First-principles data

Task: estimate the PBEsol result for CdHgMgS3 [No. 156] (using the MgHgZnS3 cell parameters) (remark: doubtful).
Answer: mean electronic relative permittivity 6.547 and long-wavelength refractive index (mean over directions) 2.559

Task: estimate the r2SCAN+D3(BJ) result for lithium gallium nitride [No. 206] (under biaxial strain of -3% in the (110) plane, other dimensions fixed).
Answer: mean electronic relative permittivity 4.629 and long-wavelength refractive index (mean over directions) 2.152

Task: estimate the PBEsol result for KIBr2 [P63/mmc].
Answer: mean electronic relative permittivity 3.032 and long-wavelength refractive index (mean over directions) 1.741

In the lab, MgO (Fm-3m) shows an electronic permittivity of 2.95 (square of refractive index) and a refractive index of 1.736 (visible spectrum).
Q: What does LDA give for wurtzite MgO [P63mc]?
A: The mean electronic relative permittivity is 3.041, the long-wavelength refractive index (mean over directions) is 1.744 and the birefringence (extraordinary less ordinary index) is 0.031.

Q: What does EV93 give for Mg5Se4SnTe2 [No. 156]?
A: The mean electronic relative permittivity is 5.329 and the long-wavelength refractive index (mean over directions) is 2.308.

Experiment gives unstrained KNbO3 (Amm2) an electronic permittivity of 4.5 (single crystal, at 1060 nm, square of refractive index at 1.06 um) and a refractive index of 2.2 (single crystal, at 633 nm).
Task: estimate the LDA result for rhombohedral potassium niobate [No. 160] (+1% (10-10) biaxial strain).
Answer: mean electronic relative permittivity 5.423 and long-wavelength refractive index (mean over directions) 2.329

Q: What does PBEsol give for mercury(II) metavanadate [No. 38] (remark: doubtful)?
A: The mean electronic relative permittivity is 4.359 and the long-wavelength refractive index (mean over directions) is 2.088.

Task: estimate the PBEsol result for Br2IIn [No. 194] (remark: doubtful: it relaxed to a cell whose proportions differ from the given one's by over 8%).
Answer: mean electronic relative permittivity 4.745 and long-wavelength refractive index (mean over directions) 2.178